Calculated properties

Compound; Space group; Functional; Computed band gap [eV]
InZnAuBa; R3m, No. 160; TM; 0.00